Simulation summary

According to r²SCAN+rVV10, GaNbSi₂₂O₄₈ in P1 has a hole polaron level depth (ε_pol − E_VBM) of 2.50 eV and a stabilisation energy of the self-trapped hole relative to the delocalised hole of 1.16 eV.
At the r2SCAN level, Sc₃TlB₅ in P3̄m1 shows a density of 5.88 g/cm3, a decomposition energy (negative if stable) of 51 meV atom⁻¹, a cohesive energy (E_coh) of 5.75 eV per atom and a total DOS at the Fermi energy of 0.40 per eV per atom.
At the r2SCAN level, PrPtSb in P6̄m2 shows a decomposition energy (negative if stable) of 26 meV atom⁻¹ and a total DOS at the Fermi energy of 0.43 per eV per atom.
According to HSE06's gap, shifted by Allen-Heine-Cardona theory (r²SCAN) and a learned potential's expansion (of a structure that only it relaxed), Li₂CdSiSe₄ in P4̄2₁m has an E_g (300 K, r2SCAN phonons) of 2.60 eV.